Simulation summary

Within r2SCAN meta-GGA, Co₃AgAl₄ [P4/mmm] (external pressure of 1.5 GPa) is found to have a unit cell dimension a of 2.804 Å, a cell parameter along the c axis of 12.60 Å, a crystal density of 6.582 g/cm3, an average nearest-neighbor distance ⟨d_NN⟩ of 2.480 Å, a shortest center-to-vertex distance in the Co coordination polyhedron of 2.428 Å and a longest Co–X distance (X = first-shell neighbor) of 2.455 Å.

Cs₃RhClF₅ [Cm] was studied in r²SCAN+SOC, where its average volume per atom equals 27.4 Å³ per atom.

SrMg₃PbN₄ [Cm] was studied in r2SCAN meta-GGA, where its calculated VBM–CBM gap equals 0.71 eV.

Within TASK, Co4SiGe [Pmn21] (on the lattice of Ru4SiGe) is found to have a magnetic moment per atom of 1.01 μ_B/atom.

Within PBEsol+SOC, Ti₂FeNi₉ [P4/mmm] is found to have a calculated VBM–CBM gap of 0.00 eV.

Within HSE06 hybrid DFT, SrCaAg2AsP [P-3m1] (+3% biaxial strain in the (0001) plane) is found to have an average volume per atom of 23.9 Å³ per atom.

Within B3LYP, MgHg₂ZnTe₄ [Pmm2] (under uniaxial strain of -3% in the [001] direction) is found to have a calculated minimum direct band gap of 1.441 eV.

Within SG4, Hf₃Ge₂ [P4/mbm] ((001)-plane biaxial strain: -2.4%) is found to have an average volume per atom of 17.9 Å³ per atom.

Within r2SCAN meta-GGA, CdZnSSe [Pmm2] (remark: doubtful: it includes the strain energy of another functional's geometry) is found to have a formation energy per atom of -0.84 eV per atom.

LaAgZn₂Si [Imm2] was studied in PET-OMAD-S (machine-learned potential), where its bulk modulus B equals 85 GPa.

Within SCAN, Cd₅SSeTe₃ [R3m] is found to have a calculated minimum direct band gap of 0.433 eV.

Ca2Ga6SiGe [Amm2] was studied in optB88-vdW (remark: doubtful: it includes the strain energy of another functional's geometry), where its formation energy per atom equals -0.30 eV per atom.

Within DFT (PBEsol), CdHg₂Zn₂S₅ [R3m] (remark: doubtful: the gap is so narrow that the bands may be inverted) is found to have a conduction-band effective mass of 0.06 m₀.

Within r2SCAN meta-GGA, ZrTaNi₂Au₂Al₂ [P3m1] is found to have an average volume per atom of 16.0 Å³ per atom.

Within SCAN, V₃B₂ [P4/mbm] (+1.6% biaxial (001) strain at constant perpendicular cell length) is found to have an electronic DOS in a window of about ±0.2 eV centered on the Fermi energy of 0.378 states/eV per atom.

Within HSE06 hybrid DFT, Cs₂KYBr₆ [I4/mmm] is found to have a calculated VBM–CBM gap of 5.46 eV.

Ti₂MnFePd₂Al₂ [P4̄m2] was studied in DFT (PBEsol), where its electronic DOS in a window of about ±0.2 eV centered on the Fermi energy equals 0.434 states/eV per atom, its spin polarization near E_F equals 26.03 %, its maximum spin magnetic moment on a single atom equals 0.983 μB, its E_MCA (positive: easy axis, negative: easy plane) equals -0.002 meV per atom, its MAE density (easy axis if positive) equals -0.021 MJ/m³ and its orbital part of the moment on the most strongly magnetic element equals 0.015 μB.

Pb₄MnSe₂Te₃ [I4mm] ((001)-plane biaxial strain: -1.2%) was studied in HSE06 hybrid DFT (remark: not the ground state), where its unit cell dimension a equals 4.398 Å, its cell parameter along the c axis equals 31.38 Å, its crystal density equals 7.794 g/cm3, its average nearest-neighbor distance ⟨d_NN⟩ equals 2.980 Å, its shortest center-to-vertex distance in the Mn coordination polyhedron equals 2.657 Å and its longest Mn–X distance (X = first-shell neighbor) equals 3.119 Å.

Within r2SCAN meta-GGA, BaLa₂Nb₂O₉ [I4/mmm] is found to have an average volume per atom of 14.2 Å³ per atom.

Within LAK, MnP-type palladium monogermanide [Pnma] is found to have a calculated VBM–CBM gap of 0.00 eV.

HfAuZn₄ [P6/mmm] (under uniaxial strain of -2.4% in the [0001] direction) was studied in HSE06 hybrid DFT, where its calculated VBM–CBM gap equals 0.00 eV.

Within r²SCAN+D3(BJ), C₂H₆N₁₀O₂ [P1̄] ((001)-plane biaxial strain: +2%) (remark: doubtful) is found to have a conduction-band effective mass of 4.31 m₀.

Within r2SCAN meta-GGA, TcPdO₄ [P2₁/c] is found to have a crystal density of 6.811 g/cm3, an average nearest-neighbor distance ⟨d_NN⟩ of 1.919 Å, a unit cell dimension a of 5.565 Å, a unit-cell parameter b of 4.545 Å, a cell parameter along the c axis of 5.605 Å and a conventional unit-cell parameter β of 112.6 °.

Ga₃AlBSb₅ [R3m] ((0001)-plane biaxial strain: +1%) was studied in DFT (PBEsol), where its average volume per atom equals 26.9 Å³ per atom.